Calculated properties

TiSiO4 (Cmmm), +0.8% uniaxial deformation along [100] by DFT-PBE -> total energy per atom referenced to zero strain 0.646 meV/atom, σ (uniaxial, tension positive) 3.130 GPa
HgGeSe2 (Pmn21), +2.4% biaxial strain in the (001) plane, other dimensions held by SCAN (remark: doubtful: it relaxed to a cell whose proportions differ from the given one's by over 8%) -> total energy per atom referenced to zero strain 4.394 meV/atom, half-trace of the in-plane stress tensor (compression negative) 1.339 GPa